DFT results

| Formula | Symmetry | System | Theory | Remark | Result |
|---|---|---|---|---|---|
| one adsorbed H atom on an Ir(110) substrate | - | - | transition-state theory on PBEsol | the same calculation in r2SCAN+rVV10 missed its lab check on barriers; only a scale, as the barrier is under 3 kT | Γ_hop per path in the easiest direction at 400 °C 1.3e+12 s⁻¹ |
| reactant adduct in the vapor-phase ligand-exchange step PtH3F3 + BH3 → PtH4F2 + BH2F | - | triplet | r2SCAN-D4//ωB97X-D3(BJ) | not checked against measurements; a species has a lower, rearranged form; strong spin-orbit coupling is left out | enthalpy change from the free reactants at 298 K -229.8 kJ/mol |
| Si40C44H60 model of a-SiC:H at 42 at% H | - | reaction Si-C + H2S → Si-SH + H-C of one molecule with one Si-C bond, at one 1.9 Å bond picked as typical, with the attacked Si bonded to 4 C, and the leaving C to 2 H and 2 Si at angles of 106°, 108° and 109° to the bond | r2SCAN+rVV10 | barely checked against measurements; the glass is a bond-switching model; other bonds change too; probably about 0.2 eV too low, to judge by coupled cluster on molecules; the highest of 2 saddles | transition state energy ETS (referenced to the free gas and pristine glass) 3.53 eV; activation energy Ea from the lowest-energy pre-reaction state at the bond 3.06 eV |
| monocation [Pt(C2H8N2)(OH)(H2O)]⁺ in water solution | - | square planar, singlet, ligand bound by 2 amine N; ligand, in any protonation state: ethylenediamine | ωB97M-V/SMD//B3LYP-D4 with no outer waters | - | minimum ligand amine N–Pt bond order (Wiberg) 0.41; maximum Pt–N_amine Wiberg bond order to the ligand 0.51; Wiberg bond order of the Pt–hydroxide bond 0.46; Pt–OH₂ bond order (Wiberg) 0.28 |
| a-SiCN:H (21 at.% H, Si46N32C26H28) | - | reaction Si-C + HCl → Si-Cl + H-C of one molecule with one Si-C bond, at one 1.94 Å bond picked for a low transition state, with the attacked Si bonded to 2 N and 2 C, and the leaving C to 4 Si at angles of 85°, 91° and 134° to the bond | PBE0-D3(BJ) on r2SCAN+rVV10 geometries | the same calculation in r2SCAN+rVV10 missed its lab check on reaction energies; the glass is a bond-switching model; this glass's gap and easiest reactions may be those of defects | net reaction energy E_rxn (reference: molecule in vacuum and empty glass matrix, negative values favorable) -0.14 eV |
| SnS-structured monolayer PbTe | - | in a form with no polar shift, on its own relaxed lattice | r2SCAN+rVV10 | not checked against measurements; it has no polar well | relative energy (polar phase set to zero) 0.00 meV per 4-atom cell |
| diamond cubic Si | Fd-3m | Au on Si's site next to N on Si's site, net spin 2 μB at charge 0 and 1 μB at charge -1 | HISS | the spin is unsure; such barriers missed their lab check, and real ones can be far lower | Marcus electron-capture barrier, q = 0 0.15 eV; activation barrier for capture of a hole at charge -1, Marcus model 0.79 eV |
| bare (110) face of AlAs | - | reaction Sb(CH3)3(g) → Sb(CH3)2* + CH3* (dissociative adsorption; Sb(CH3)2 goes to the As atom and CH3 to the Al atom) at two bonded surface atoms (bare Al and bare As), 1.36 nm² cell | RPBE//r2SCAN+rVV10 | r2SCAN+rVV10 missed its lab check on barriers; a higher saddle may lie on the way | activation energy from the adsorbed state 1.52 eV; energy of the transition state with respect to the infinitely separated reactants 1.17 eV; activation barrier for the reverse reaction 1.66 eV |
| fourth transition state in the aqueous cleavage of the Si-O bond of Si(OH)3-OH by water (helped by NH3) | - | 3 further explicit waters, etchant at 1 mol/L, associative path; at this point: Si-O breaks | B3LYP-D4/C-PCM | - | d(Si–O) for the bond to the leaving group 2.342 Å; absolute value of the imaginary frequency 158 cm^-1 |
| vacancy-compensated Ho-doped Pca2₁ ZrO2, Ho on 6.25% of cation sites and vacancies on 1.56% of O sites | - | stress-free, one quasi-random Zr30Ho2O63 cell | HSE06 | not checked against measurements | mean optical dielectric constant 4.61 |
| SiO2(101) (α-cristobalite, 4.9 single silanols/nm²) | - | reaction O-H* + In(NMe2)3 → O-In(NMe2)2* + HNMe2 (first ligand exchange), 1.63 nm² cell | HSE06-D3(BJ)//r2SCAN+rVV10 | not checked against measurements | reaction energy at the best site found, after byproduct desorption and relative to the separated reactants -2.01 eV |
| P42/nmc tetragonal Hf0.5Zr0.5O2:(Al,Cl), Al on 6.25% of cation sites, Cl on 3.12% of anion sites | - | stress-free, one quasi-random Hf15Zr15Al2O62Cl2 cell | HSE06 on r2SCAN+rVV10 geometries | not checked against measurements | HOMO offset relative to the polar orthorhombic Pca2_1 phase, with levels aligned at the anions -0.04 eV; conduction-band-minimum shift from the polar Pca21 phase's value, anion-aligned 0.15 eV |
| α-Bi2Se3 | - | Al_i | r2SCAN+rVV10 with HSE06 band edges + a hydrogenic model with r2SCAN's band mass | a lower state may be missing; spin-orbit coupling matters here, and is left out; this method missed its lab check | trap level Et − Ev (3+/2+) 0.80 eV; trap depth Ec − Et (3+/2+) 0.01 eV; trap level Et − Ev (2+/+) 0.80 eV; trap depth Ec − Et (2+/+) 0.00 eV; trap level Et − Ev (+/0) 0.81 eV; trap depth Ec − Et (+/0) 0.00 eV |
| H2* dissociation to 2 H* on C6H6/Mo(321) at a coverage of 1.8 C6H6/nm² | - | 1.67 nm² cell | rev-vdW-DF2 | this method missed its lab check on clean surfaces' barriers | transition-state energy relative to the separately adsorbed products 1.16 eV; apparent activation barrier, referenced to the gas-phase reactant -0.31 eV |
| bare tetragonal SrTiO3(001), SrO-ended | - | ordered monolayer of C6H6O (R-OH → RO* + H*, R = phenyl, H* on a surface anion) | BEEF-vdW on rev-vdW-DF2 geometries | this kind of calculation missed its lab check | most stable coverage by energy per molecule (among 2.2, 3.3 and 4.95) 2.20 molecules/nm² |
| a-GaZnO (Ga:Zn = 1:1) | - | O atom (bonded to 2 Ga and 2 Zn; 3.12 Å from the defect) at an O vacancy with one H 4.0 Å away (charge -1; as H on metal; the missing O was bonded to 2 Ga and 2 Zn; the metals nearest to the vacant site are Ga at 1.3 Å, Zn at 1.8 Å, Zn at 2.1 Å, Zn at 3.2 Å and Zn at 3.4 Å) | r²SCAN | such values missed their lab check; a learned potential made the glass; metals trap two of the electrons | C_Q(¹⁷O) -1.95 MHz; EFG asymmetry parameter η 0.65 |
| oxygen vacancy with added NH near the interface of amorphous SiO2 on β-Ga2O3(-201) | - | 1.0 Å into the β-Ga2O3 from interface 1 | r²SCAN | one site in one model; the passivant doesn't stay bonded at the defect; not checked against measurements | passivation reaction energy (negative if exothermic) exchanging atoms with N2 molecules and H2 molecules (Fermi level at mid-gap of β-Ga2O3) -1.46 eV; passivation reaction energy (negative if exothermic) from NH3, releasing H2 (Fermi level at mid-gap of β-Ga2O3) -0.47 eV |
| a 4-atom Sn cluster on bare ZrN(100) | - | lowest form found, unreacted with the surface | RPBE | the same calculation in r2SCAN+rVV10 missed its lab check | island binding energy per atom with respect to well-separated adatoms (> 0 if bound) -0.10 eV; average binding energy per atom of the supported cluster, free-atom reference (positive = bound) 2.74 eV; energy cost of dividing into two surface-bound clusters with 2 and 2 atoms -0.21 eV |
| Cr(CO)3(NH3) + CO dissociation channel of the isolated Cr(CO)4(NH3) molecule | - | - | r2SCAN-D4//ωB97X-D3(BJ) | not checked against measurements | bond dissociation energy (BDE) at 0 K 1.76 eV |
| zircon-type HfSiO4 | - | Ni_Hf, net spin 2 μB at charge -2 and 1 μB at charge -3 | r²SCAN | such energies were too low in their lab check | vertical excitation energy from the defect level to the CBM, initial charge state -3 1.10 eV; vertical photoluminescence energy for hole capture at charge -3 4.89 eV |
| ZrSSe (Se-Zr-S from the bottom) on HfSe2 bilayer with the HfSe2 layer on AbC and the ZrSSe layer on BcA sites | - | sites lettered from the bottom, anions in capitals, strained to a common lattice | rev-vdW-DF2 | not checked against measurements | valence-band maximum (VBM) vs. vacuum above the slab -5.614 eV; E_CBM w.r.t. the vacuum above the top surface -5.354 eV |
| surface-bound AlHF2 on aluminum-terminated NiAl(100) | - | - | rev-vdW-DF2 | - | shortest Al-Al bond length at the adsorbate/surface interface 2.81 Å; minimum adsorbate–surface F–Al distance 1.83 Å; length of the Al–F bond in the adsorbed state 1.88 Å; length of the Al–H bond in the adsorbed state 1.58 Å |
| wurtzite AlN | P63mc, hexagonal | Hf_Al-v_Al complex, charge -1, spin 1/2, about C1 symmetry, nucleus: Al with 4 N at 1.87 to 1.89 Å, 1.89 Å from the atom with the most spin | PBEsol on HSE06 geometries | the isotropic part lacks core polarization | isotropic component of the aluminum-27 hyperfine interaction -19.0 MHz; axial part b of the aluminum-27 hyperfine interaction (A∥ = A_iso + 2b) 0.90 MHz |
| amorphous In-Ga oxide (In:Ga = 1:2) | - | Ga atom (bonded to 5 O; 3.43 Å from the defect) at an O vacancy holding one H (charge +1; as H on metal; the missing O was bonded to 2 In and 1 Ga; nearest metals Ga at 1.7 Å, In at 2.1 Å, In at 2.3 Å, Ga at 3.4 Å and Ga at 3.5 Å) | r²SCAN | such values missed their lab check; a learned potential made the glass | C_Q (e²qQ/h) of ⁷¹Ga 21.2 MHz; EFG asymmetry parameter η 0.77 |
| amorphous In-Ga-Zn oxide (In:Ga:Zn = 1:2:1) | - | Ga atom (bonded to 4 O at 1.83 to 2.00 Å), defect-free, quenched sample 6 | HSE06 on r2SCAN geometries | such values missed their lab check; a learned potential made the glass | C_Q (e²qQ/h) of ⁷¹Ga 28.3 MHz |
| Ge-I | - | Ag_Ge, at the measured lattice, charge -2, spin 1/2, about Cs symmetry, nucleus: Ge with 4 Ge at 2.45 to 2.46 Å, 6.09 Å from the atom with the most spin, mean of 2 alike | HSE06 | probably depends on the cell's size; sensitive to the k-mesh; the isotropic part lacks core polarization | ⁷³Ge principal hyperfine coupling constant of smallest magnitude -10.6 MHz; ⁷³Ge hyperfine principal value A2 (ordered by magnitude) -11.0 MHz; largest-magnitude principal value of the ⁷³Ge hyperfine tensor -16.4 MHz |
| vacancy-compensated In-doped Pca2₁ ZrO2, In on 6.25% of cation sites and vacancies on 1.56% of O sites | - | (111) film at -2% biaxial strain, one quasi-random Zr30In2O63 cell, uniform polarization reversal with the polar and spacer layers swapping roles | r²SCAN | the same calculation in r2SCAN+rVV10 missed its lab check; real films switch at far lower fields | intrinsic switching field from the maximum slope of the energy path, forward 5.9 MV/cm; backward-switching intrinsic Ec, from the steepest gradient of the energy–polarization path 4.0 MV/cm |
| ferroelectric orthorhombic HfO2 | - | Y_Hf, charge 0, spin 1/2, about C1 symmetry, nucleus: Y with 7 O at 2.15 to 2.43 Å, part of the defect, 4.67 Å from the atom with the most spin | HSE06 | a lower, rearranged state exists; the defect's images may have set the spin's place; the electron may be partly the host's own; the isotropic part lacks core polarization | ⁸⁹Y principal hyperfine coupling constant (smallest in magnitude) -0.98 MHz; intermediate-magnitude principal component of A(⁸⁹Y) -1.02 MHz; largest-magnitude principal value of the ⁸⁹Y hyperfine tensor -5.95 MHz |
| an As vacancy near the interface of HfO2 on Ga-terminated GaAs(001) | - | 7.6 Å into the GaAs from interface 1, the upper cation-terminated (001) face of GaAs against HfO2, at a site bonded to 4 Ga | HSE06 | one site in one model; this method missed its lab check | A_iso(69Ga) of the atom with the highest spin population, q = -2 980.2 MHz |
| hydroxylated (0001) surface of α-Al2O3 with a bridging OH density of 15.3 nm⁻² | - | surface O atom (bonded to 2 Al, and to Al of the adsorbate; accepting an H bond from O; level with the adsorbate-free surface's top heavy atom) beside the adsorbed product of the step O-H* + AlMe3 → O-AlMe2* + CH4, coverage 0.73 per nm² | r2SCAN ΔSCF on r2SCAN+rVV10 geometries | its lab check passed, but had no case like this; the product may have lower forms | XPS chemical shift of O 1s from the substrate component -0.11 eV; initial-state O 1s chemical shift referenced to the substrate signal -0.41 eV |
| arsenic-doped γ-InSe, R3m, with As substituting for 6.25% of the Se atoms (1.1×10²¹ /cm³) | - | bulk layered crystal, periodic array of neutral dopants, site beside 3 In (in its layer's lower half, along z), at the undoped r2SCAN+rVV10 lattice, site symmetry 3m | r2SCAN+rVV10 | not checked against measurements; another form is close in energy, and other methods may prefer it | (Δa/a)/N_dopant -1.97 Å3; calculated strain-induced band-gap shift (dopant lattice strain only) -0.224 eV |
| single Si vacancy in the near-interface region of Al2O3 on (001)-oriented Si | - | 8.6 Å into the Si from interface 1, the upper (001) face of Si against Al2O3, at a site bonded to 4 Si, Fermi level at the VBM of Si, against Si | HISS | one site in one model; the defect moves or rebonds away from this site; not checked against measurements | ΔHf (q = -1) 5.50 eV |